DFT results

Crystal  Space group  System  Method  CBM effective mass [m₀]
Al2SbAs  P-421m  2 + 2 superlattice  EV93  0.28